revPBE gives rutile NbO$_{2}$ (P4$_{2}$/mnm) a DOS within ~0.2 eV of E$_{F}$ of 0.518 states/eV per atom.
SCAN predicts that In (Pm-3m) has a DOS within ~0.2 eV of E$_{F}$ of 0.503 states/eV per atom and an average Fermi velocity of 14.33 10⁵ m/s.
PBEsol gives a sheet of TiZrNTe$_{2}$ (both in-plane lattice constants changed by +0.75%) a DOS within ~0.2 eV of E$_{F}$ of 0.377 states/eV per atom, an elastic strain energy of 1.507 meV/atom and an average in-plane stress σ$_{2D}$ (+ tensile, − compressive) of 1.721 N/m.
PBEsol gives Mn (Im-3m) a DOS within ~0.2 eV of E$_{F}$ of 1.990 states/eV per atom, an average Fermi velocity of 2.850 10⁵ m/s, a spin polarization ratio near the Fermi energy of 40.53 % and a maximum atom-resolved spin moment of 0.704 Bohr magnetons. Measurements on Mn (α (A12), I-43m) find an ordered moment of 0.5 μB (for Mn, 24g2 site).
PBE predicts that AgZn$_{3}$ (P-6m2) (biaxial ε$_{∥}$ = +2.4%, (0001) plane) (remark: doubtful) has a DOS within ~0.2 eV of E$_{F}$ of 0.241 states/eV per atom, an average Fermi velocity of 11.18 10⁵ m/s, an elastic strain energy of 5.611 meV/atom and an average in-plane stress (tensile positive) of 3.076 GPa.
PBE+D2 predicts that Ag (Fm-3m) has a DOS within ~0.2 eV of E$_{F}$ of 0.272 states/eV per atom, an average Fermi velocity of 13.98 10⁵ m/s and a relative energy vs. the P63/mmc polymorph of 1.01 meV/atom.
LAK gives VTaO$_{4}$ (I-4m2) (biaxial ε$_{∥}$ = -2%, (110) plane) a DOS within ~0.2 eV of E$_{F}$ of 0.059 states/eV per atom, a spin polarization ratio near the Fermi energy of 99.73 %, a maximum atom-resolved spin moment of 1.876 Bohr magnetons, an elastic strain energy of 8.047 meV/atom and an average in-plane stress (tensile positive) of -4.989 GPa.
rev-vdW-DF2 gives CuGeSb$_{2}$S$_{5}$ (P3m1) (biaxial ε$_{∥}$ = +0.5%, (0001) plane) a DOS within ~0.2 eV of E$_{F}$ of 0.472 states/eV per atom, an elastic strain energy of 0.321 meV/atom and an average in-plane stress (tensile positive) of 0.525 GPa.
r2SCAN predicts that ordered NiS$_{0.5}$Se$_{0.5}$ (P4mm) has a DOS within ~0.2 eV of E$_{F}$ of 1.104 states/eV per atom and an average Fermi velocity of 3.317 10⁵ m/s.
PBEsol predicts that Mn2ReCSn (P4/mmm) (+1% biaxial strain in the (001) plane) has a DOS within ~0.2 eV of E$_{F}$ of 0.611 states/eV per atom, a spin polarization ratio near the Fermi energy of -22.32 %, a maximum atom-resolved spin moment of 1.357 Bohr magnetons, an elastic strain energy of 4.269 meV/atom and an average in-plane stress (tensile positive) of 5.528 GPa.
PBE gives Ti$_{3}$PtSi$_{4}$ (Pm) (+1.5% [010] uniaxial strain) a DOS within ~0.2 eV of E$_{F}$ of 0.653 states/eV per atom, an elastic strain energy of 1.562 meV/atom and an applied uniaxial stress (σ > 0 for tension) of 2.201 GPa.
r2SCAN predicts that TiSnTe$_{4}$ (P3m1) has a DOS within ~0.2 eV of E$_{F}$ of 0.413 states/eV per atom.